Computed values

compound	space group	system	theory	remark	result
L21 MnCo2Al	-	-0.75% (001) biaxial strain	PBEsol+DMFT	-	max. long-lived d moment (PM state) 3.154 Bohr magnetons; maximum short-time (τ = 0) d-shell moment 3.394 Bohr magnetons
Co2Ag2Ir3	Cm, no. 8	-0.8% (001) biaxial strain	PBEsol+DMFT	-	max. long-lived d moment (PM state) 0.953 Bohr magnetons; maximum short-time (τ = 0) d-shell moment 1.671 Bohr magnetons; QP mass enhancement 1.781
CrCo2Sn	Fm-3m	on the lattice of CrRh2Sn	PBEsol+DMFT	-	max. long-lived d moment (PM state) 3.935 Bohr magnetons; maximum short-time (τ = 0) d-shell moment 4.096 Bohr magnetons
Fe2Mn	C2/m, no. 12	-	PBEsol+DMFT	-	max. long-lived d moment (PM state) 0.771 Bohr magnetons; maximum short-time (τ = 0) d-shell moment 2.202 Bohr magnetons; QP mass enhancement 1.980
PrNi5	P6/mmm, no. 191	+2.4% (0001) biaxial strain	PBEsol+DMFT	-	max. long-lived d moment (PM state) 0.183 Bohr magnetons; maximum short-time (τ = 0) d-shell moment 1.030 Bohr magnetons; QP mass enhancement 1.804
LaMnTiPb2	I-4m2, no. 119	-	PBEsol+DMFT	not the ground state	max. long-lived d moment (PM state) 3.380 Bohr magnetons; maximum short-time (τ = 0) d-shell moment 3.559 Bohr magnetons
Fe3Al2	Fdd2	-2.4% biaxial strain in the (010) plane	PBEsol+DMFT	-	max. long-lived d moment (PM state) 1.101 Bohr magnetons; maximum short-time (τ = 0) d-shell moment 2.010 Bohr magnetons; QP mass enhancement 2.500
MnFe2Sn	P4/mmm, no. 123	-	PBEsol+DMFT	-	max. long-lived d moment (PM state) 3.006 Bohr magnetons; maximum short-time (τ = 0) d-shell moment 3.279 Bohr magnetons
Mg3MoN3	Cmcm, no. 63	-0.8% (001) biaxial strain	PBEsol+DMFT	-	max. long-lived d moment (PM state) 0.061 Bohr magnetons; maximum short-time (τ = 0) d-shell moment 1.683 Bohr magnetons; QP mass enhancement 1.091
YCr2Ga2	I4/mmm, no. 139	-	PBEsol+DMFT	-	max. long-lived d moment (PM state) 1.652 Bohr magnetons; maximum short-time (τ = 0) d-shell moment 2.684 Bohr magnetons; QP mass enhancement 2.738
Sn2MnSe3S3	Cm, no. 8	+1.5% biaxial (001) strain at constant perpendicular cell length	PBEsol+DMFT	-	max. long-lived d moment (PM state) 3.445 Bohr magnetons; maximum short-time (τ = 0) d-shell moment 3.647 Bohr magnetons
MnFeZrGe2	I-4m2, no. 119	+3% biaxial (110) strain at constant perpendicular cell length	PBEsol+DMFT	-	max. long-lived d moment (PM state) 2.795 Bohr magnetons; maximum short-time (τ = 0) d-shell moment 3.116 Bohr magnetons
Fe3GeO4	I-42m, no. 121	-	PBEsol+DMFT	not the ground state	max. long-lived d moment (PM state) 3.799 Bohr magnetons; maximum short-time (τ = 0) d-shell moment 3.832 Bohr magnetons
V2W4C3N3	P3m1, no. 156	-	PBEsol+DMFT	-	max. long-lived d moment (PM state) 0.148 Bohr magnetons; maximum short-time (τ = 0) d-shell moment 1.756 Bohr magnetons; QP mass enhancement 1.099
Mn2CoAl3	P4/mmm, no. 123	+3% (001) biaxial strain	PBEsol+DMFT	-	max. long-lived d moment (PM state) 2.015 Bohr magnetons; maximum short-time (τ = 0) d-shell moment 2.601 Bohr magnetons
Co2PtPd	P4/mmm	-	PBEsol+DMFT	-	max. long-lived d moment (PM state) 1.796 Bohr magnetons; maximum short-time (τ = 0) d-shell moment 1.942 Bohr magnetons
W2CoCuAl4	R-3m	-	PBEsol+DMFT	-	max. long-lived d moment (PM state) 0.099 Bohr magnetons; maximum short-time (τ = 0) d-shell moment 1.348 Bohr magnetons; QP mass enhancement 1.058
Nb2Ir3Co3	P-6m2, no. 187	in the Mo2Ir3Co3 lattice	PBEsol+DMFT	-	max. long-lived d moment (PM state) 0.315 Bohr magnetons; maximum short-time (τ = 0) d-shell moment 1.718 Bohr magnetons; QP mass enhancement 1.476
Ruddlesden–Popper Sr3V2O7	I4/mmm, no. 139	-	PBEsol+DMFT	-	max. long-lived d moment (PM state) 0.488 Bohr magnetons; maximum short-time (τ = 0) d-shell moment 1.578 Bohr magnetons; QP mass enhancement 1.750
Fe6BN2	P-31m, no. 162	at 15 gigapascals	PBEsol+DMFT	-	max. long-lived d moment (PM state) 0.853 Bohr magnetons; maximum short-time (τ = 0) d-shell moment 1.951 Bohr magnetons; QP mass enhancement 2.164
Sc2PtPdGa2	P-6m2	-	PBEsol+DMFT	-	max. long-lived d moment (PM state) 0.015 Bohr magnetons; maximum short-time (τ = 0) d-shell moment 0.772 Bohr magnetons; QP mass enhancement 1.004
sederholmite (NiSe)	-	-	PBEsol+DMFT	-	max. long-lived d moment (PM state) 0.153 Bohr magnetons; maximum short-time (τ = 0) d-shell moment 1.048 Bohr magnetons; QP mass enhancement 1.468
ZrVPt2Se8	P2/m	-	PBEsol+DMFT	-	max. long-lived d moment (PM state) 1.315 Bohr magnetons; maximum short-time (τ = 0) d-shell moment 2.111 Bohr magnetons; QP mass enhancement 2.292
NiB2SiO6	R-3, no. 148	-	PBEsol+DMFT	-	max. long-lived d moment (PM state) 1.889 Bohr magnetons; maximum short-time (τ = 0) d-shell moment 1.918 Bohr magnetons